rev-vdW-DF2//r²SCAN+rVV10 run on OH-terminated α-cristobalite SiO2(101) with 4.9 OH nm⁻² as single silanols, reaction O-Ti(C5H5)(NMe2)2* + NH3 → O-Ti(C5H5)(NH2)(NMe2)* + HNMe2 (co-reactant's ligand exchange; following O-H* + TiCp(NMe2)3 → O-Ti(C5H5)(NMe2)2* + HNMe2; the grafted Ti is bonded to one O of the surface), computational cell spanning 1.63 nm^2 (remark: r2SCAN+rVV10 missed its lab check on barriers; a higher saddle may lie on the way) finished: activation barrier (from the adsorbed state) = 0.93 eV, transition-state energy (relative to the separated reactants) = 0.21 eV, reverse barrier (from an intermediate) = 0.34 eV, overall barrier (largest rise from any state to a later one, desorption included) = 0.96 eV